Simulation summary

B2 W₀.₅Mo₀.₅, uniaxially strained by -1.5% along [111]; PBE; density of states within about 0.2 eV of the Fermi level 0.532 states/eV per atom; energy relative to the unstrained cell 3.848 meV/atom; uniaxial stress, positive in tension -5.279 GPa
Fe₂SbTe (No. 187), uniaxially strained by +1.6% along [0001]; LDA; density of states within about 0.2 eV of the Fermi level 0.881 states/eV per atom; mean Fermi velocity 3.144 10⁵ m/s; spin polarisation near the Fermi level -23.99 %; largest spin moment on one atom 1.194 μB